* trigonal NiAuSnBi (P3m1, #156): r²SCAN average volume per atom 21.0 Å³ per atom
* hexagonal LaIr₂B₃ (P6/mmm, #191): r²SCAN average volume per atom 13.6 Å³ per atom